Within HSE06 ΔSCF on r2SCAN+rVV10 geometries, a C atom (in C12H14Hf; bonded to H, 2 C and Hf; one of 8 alike) of the adsorbed product of the step O-H* + O-Hf(MeCp)2(OMe)* → (O)2Hf(MeCp)2* + MeOH (earlier: Hf(MeCp)2Me(OMe) binds at O-H and loses Me as CH4) on hydroxylated monoclinic HfO2(-111), with 2.3 terminal OH and 2.3 bridging OH per nm² (coverage 0.76 per nm²) (remark: its lab check passed, but had no case like this; the product may have lower forms) is found to have a binding energy Eb of the carbon 1s level with respect to the vacuum level of the surface without adsorbates (calibrated to one measured line) of 289.76 eV.

Within ωB97M(2)//PBE0-D3(BJ), the gas-phase reaction ZnCl(NMe2) → ZnHCl + MeN=CH2 (remark: not checked against measurements) is found to have a molar enthalpy of reaction, Δ_rH_m, at 298 K of 91.0 kJ/mol.

the reaction SiHI2* → SiI2* + H* on Ni/Si-terminated NiSi(111) was studied in harmonic transition-state theory on rev-vdW-DF2 (remark: this method missed its lab check on barriers; the surface itself rearranges; a bond is so stretched that an adsorbate may be little more than its pieces; no saddle, as the path falls straight to the products), where its common logarithm of the rate constant of the back reaction in s⁻¹ per site, at 300 °C and unit coverages equals 5.3.

C–C bond cleavage in C2* to give 2 C* on Mo(110) was studied in harmonic transition-state theory on r2SCAN+rVV10//rev-vdW-DF2 (remark: the same calculation in rev-vdW-DF2 missed its lab check on barriers), where its log10 k_fwd (s⁻¹) at 200 °C equals -5.6, its log10 k_fwd (s⁻¹) at 300 °C equals -2.3, its log10 k_fwd (s⁻¹) at 400 °C equals 0.1 and its common logarithm of the rate constant of the back reaction in s⁻¹ per site, at 300 °C and unit coverages equals -1.9.

a pair of neutral S and Xe atoms in vacuum (CM-frame energies, classical scattering off the repulsive wall of the lowest electronic state found) was studied in scalar-relativistic ωB97M-V (remark: not checked against measurements), where its σm at 100 eV equals 4.75 Å², its σm at 300 eV equals 2.80 Å², its σm at 1000 eV equals 1.38 Å² and its σm at 3000 eV equals 0.655 Å².

Within ωB97X-D3(BJ), the transition state of the gas-phase abstraction TiCpCl3 + H → TiCpCl2 + HCl (via the spin-doublet route) is found to have an imaginary frequency ν‡ (absolute value) of 1512 cm⁻¹, an internuclear distance R(Ti–H) of the additional bond between the two reactant fragments of 3.36 Å, a Ti–H Mayer BO (additional inter-reactant bond) of 0.14, a sum of Hirshfeld atomic charges Σq over the fragment from reactant 1 of 0.00 e and a net unpaired spin population on the atoms from the first reactant of 0.38.

A surface Co atom (bonded to 7 Si, and to I of the adsorbate; 0.5 Å below the adsorbate-free surface's top heavy atom; one of 2 alike) beside reacted SiH2I2 (split into SiH2 (on Co and Si) and 2 × I (on Co and Si)) on bare CoSi2(111), ending in a Si-Co-Si trilayer (coverage 0.91 per nm²) was studied in RPBE ΔSCF on r2SCAN+rVV10 geometries (remark: its lab check passed, but had no case like this; other products may be lower), where its ΔBE(Co 2p3/2) vs. the substrate peak equals -0.19 eV.

rutile TiO2 ((101) film strained 25% of the way to the lattice of MoO2, space group P21/c, the ideal rutile cell's axes) was studied in LDA (remark: not checked against measurements), where its a-axis lattice constant equals 4.555 Å, its b lattice parameter equals 4.617 Å, its c lattice parameter equals 2.911 Å, its unit-cell volume per formula unit (V/Z) equals 30.61 Å3 and its largest cell-angle deviation Δθ_max from 90° equals 0.8 deg.

bulk layered hexagonal (P63/mmc) AlN was studied in one-shot HSE06 on r2SCAN+rVV10 orbitals and geometries (remark: not checked against measurements), where its energy referenced to the bulk hexagonal wurtzite (P63mc) crystal equals 227.3 meV per cation.

Within r2SCAN+rVV10 on rescaled rev-vdW-DF2 geometries, Ge in place of one Ni atom 4.2 Å below the Al/Ni-terminated NiAl(110) surface (remark: the same calculation in rev-vdW-DF2 missed its lab check on pure metals) is found to have an E_sub (Ge from Ge(s), Ni to FM Ni(s)) of 2.57 eV.

Within rev-vdW-DF2, conversion of the ring substituent C(CH3)2 to C(CH2)(CH3) in adsorbed cyclo[C(C(CH3)2)CHCHC(CH2)CHCH] by O*, with formation of OH*, on Ru(0001) (remark: this method missed its lab check; the barrier may be too low, as DFT didn't follow the whole path) is found to have a transition-state energy relative to the separately adsorbed reactants of 1.39 eV.

Within HSE06 on r2SCAN+rVV10 geometries, a perovskite CaTiO3 supercell of 8 formula units with 2 Ti replaced by Y and 1 O removed (minimum-energy configuration among those examined, symmetry P1, at zero applied stress) (remark: not checked against measurements) is found to have a computed band gap of 4.82 eV.

water attack on cluster-modeled SiGe (Si(SiH3)2(OH)-GeH3) with Si-Ge bond rupture in aqueous solution (direct pathway with no adduct intermediate, in pure water, 3 extra water molecules treated explicitly) was studied in PBE0-D3(BJ)/SMD//B3LYP-D4 (remark: this method missed its lab check; ωB97M-V's barriers for Ge and SiGe are far above those from measured etch rates), where its Gibbs free energy barrier at 25 °C (largest rise from the reactants or any preceding minimum) equals 73.4 kJ/mol and its lg(k/s⁻¹) per bond from Eyring theory in pure H2O at 25 °C equals -0.1.

Within transition-state theory on HSE06-D3(BJ)//r2SCAN+rVV10, the reaction H* + H* → H2(g) (recombinative desorption) at the two atoms of one dimer (Si-H and Si-H) on Si(001)-(2×1):H at an in-plane strain of −3.0% (surface supercell of 2.22 nm²) (remark: r2SCAN+rVV10 missed its lab check on barriers) is found to have a log10[k(400 °C)/s⁻¹] of -5.9, a log10[k(600 °C)/s⁻¹] of -1.5, a log10[k(800 °C)/s⁻¹] of 1.3 and a log10[k(1000 °C)/s⁻¹] of 3.2.

The reaction SiH2* → Si* + H2(g) (elimination from an adsorbed fragment; the group's H leaves with one of its own H atoms) bridging neighbouring atoms of two dimers in one row (Ge and Ge) on otherwise H-covered Ge(001)-2×1 (2.56 nm² cell) was studied in r2SCAN+rVV10, where its d(H–H) at the TS (bond formed) equals 1.06 Å, its TS bond length of the shorter of the two Si–H bonds that are cleaved equals 1.59 Å, its R(Si-H) in the transition-state geometry, longer of the two bonds broken equals 1.64 Å and its lower limit of the transition-state imaginary frequency equals 956 cm⁻¹.

Within LC-ωPBE-D3(BJ)/SMD//B3LYP-D4, the aqueous cleavage of the Ge-O bond of GeH2(GeH3)-OH (a cluster model of germanium) by F⁻ (3 added explicit waters, c(etchant) = 1 mol/L, along the associative path) (remark: this method missed its lab check; no saddle was found, so a constrained structure stands in for it) is found to have a ΔG of TS1 for Ge-F bond formation at 25 °C with respect to the separate reactants of 67.6 kJ/mol and a ΔG‡(TS2) with respect to the separated reactants for Ge–O bond scission at 25 °C of 82.4 kJ/mol.